{"compound": "PbAgTeF", "space_group": "P4/nmm", "method": "SOGGA", "atomic volume [Å³/atom]": 21.4}